Compound & System & Functional & Remark & Result \\
\hline
monoclinic HfO₂ & H interstitial adjacent to substitutional W on the Hf site, total magnetic moment 1 μB for q = 0 and 2 μB for q = -1 & HISS & such values missed their lab check & vertical electron photoionization energy of the defect in charge state -1 2.80 eV \\
m-ZrO₂ & substitutional Ir on the Zr site, total magnetic moment 1 μB for q = -4 and 0 μB for q = -5 & HISS & it has rearranged away from the named sites; one charge is never the lowest (negative U); such values missed their lab check & vertical electron photoionization energy of the defect in charge state -5 2.02 eV \\